First-principles data

formula; space group; theory; K_0 [GPa]
Sc3GeTe2; P-3m1; PET-OMAD-S (machine-learned potential); 69
Ag4TiTe4; I-42m, tetragonal; GAM; 22
CdZn4Se4Te; Cm; PET-OMAD-S (machine-learned potential); 56
SrZrF6; Fm-3m, cubic; r²SCAN; 51
Sc2ZnSnO6; R3; PBEsol; 169
ScRuRhGa; F-43m; PET-OMat-S (machine-learned potential); 161
Co3NiGeSi3; R3, rhombohedral; PET-OMat-S (machine-learned potential); 190
TiCuIn; P63/mmc, hexagonal; HSE06; 113
MoAu3; R-3m, rhombohedral; EAM (force field); 151
CdBePH; P3m1; PBEsol; 68
IrCu2; C2/m, monoclinic; PBEsol; 227
VGe2W3; P4/mmm, tetragonal; PBEsol; 236
Au2Sn; I4/mmm, tetragonal; PBEsol; 110
Nb5Zn; Cmmm; HSE03; 169
ordered In0.4Ga0.2Al0.4As; I-4m2, tetragonal; SevenNet-l3i5 (machine-learned potential); 57
ordered NaAl0.5Ga0.5S2; I-4, tetragonal; PET-OMAD-S (machine-learned potential); 35
NbMn4Mg; F-43m, cubic; MACE-MPA-0 (machine-learned potential); 146
ZrRh2Cu; Fm-3m, cubic; PBEsol; 198
CaRh3SnGe; P-6m2, hexagonal; r²SCAN; 135
SnSi3GeO9; C2, monoclinic; HSE06; 113
beta1-Cu3Al; Fm-3m; PBEsol; 154
W3Al4; I4/mmm; SevenNet-0 (machine-learned potential); 135
MoIn4; Im-3m, cubic; HISS; 84
Zr3InN; Pmmm, orthorhombic; PBEsol; 127
CsAg2ScP2O8; P-3m1, trigonal; SevenNet-l3i5 (machine-learned potential); 72
BaZn3; P4/mmm; PBEsol; 36
CsSrP; P4/nmm; LDA; 24
LiScNiSi; F-43m, cubic; PBEsol; 120
Sc2O2S; P-3m1, trigonal; PBEsol; 149
AgCoB; P4/nmm, tetragonal; PBEsol; 179
CaHAs; Pnma, orthorhombic; PBEsol; 43
GeHfO3; P21/m, monoclinic; PBEsol; 96